Crystal; Symmetry; Case; Method; Distance from the Br atom to its nearest neighbour, Al (charge +1) [Å]; Displacement of the Br atom from the lattice site (charge +1) [Å]
YAG (Y3Al5O12); Ia-3d; Br incorporated on the O sublattice; r2SCAN meta-GGA; 2.32; 0.33